Simulation summary

| Compound | Symmetry | System | Functional | E_form [eV] |
|---|---|---|---|---|
| RbLaSiC4N8 | I-4 | point defect Si_{C}^0, 30-atom cell, from the pure elements | DFT-PBEsol | 0.66 |